Simulation summary

When the (100) surface of BaMnFeAs2 (space group I-4m2) (3.9 Å film) is calculated with HSE03, the calculated band-gap energy is 0.00 eV.
We ran PBEsol on a sheet of IrNi3Se8 (space group P-3m1, trigonal) (1 monolayer) and found that its vacuum work function is 5.06 eV.
When neutral v_Se (4-fold site) in lanthanum(III) selenide (space group P2_1/m, monoclinic) (Se-rich limit, 30-atom supercell) is calculated with HSE06 (remark: doubtful: it includes the strain energy of another functional's geometry), the ΔEf is 3.37 eV.
We ran HISS on a sheet of CoTeI and found that its calculated largest energy gap near the Fermi level is 1.832 eV and its calculated E_LUMO − E_HOMO is 1.832 eV.